DFT results

With GGA-PBEsol, we obtain for neutral antisite nickel on the silicon sublattice (next to 1 Ni, 3 Si and 3 Ti) in TiNiSi4 [C2/m] (36 atoms/cell) a density of states within about 0.4 eV of the Fermi level of 0.380 states/eV per atom.

With SOGGA, we obtain for a neutral hydrogen interstitial defect in hexagonal Laves phase Be2W (36-site supercell, μ_Be at the Be-rich limit) (remark: doubtful: it includes the strain energy of another functional's geometry) a formation energy of 0.40 eV.

Calculations on the Sc3Pt2Ga3 (10-10) surface [P-62m] (d_slab = 6.1 Å) with r2SCAN+SOC yield a computed band gap of 0.00 eV.

Calculations on La2Cu3Al [P63/mmc] with r2SCAN+SOC (remark: doubtful: it includes the strain energy of another functional's geometry) yield a formation energy of -0.28 eV per atom.

With r²SCAN, we obtain for the Y3AuZn2 (110) surface [P4/mmm] (d_slab = 5.0 Å) a density of states within about 0.2 eV of the Fermi level of 1.259 states/eV per atom.

With rigid-ion Morse (force field), we obtain for Sn3GeO8 [Immm] a volume of 11.3 Å³ per atom.

Calculations on Mo substituting for Ga in chalcopyrite CuGaTe2 [I-42d] (1 in 10) with HSEsol yield a computed widest gap near the Fermi level of 1.216 eV, a computed gap between filled and empty levels of 1.216 eV, a net spin moment of the cell of 1 μB and a largest spin moment on one atom of 0.873 μB. Experimentally, CuGaTe2 (I-42d) has a band gap of 1.24 eV (300 K, p-type).

With MACE-MPA-0 (machine-learned potential), we obtain for the VNiGe (010) surface [P21/m] (d_slab = 6.1 Å) a surface energy of 2.01 J/m².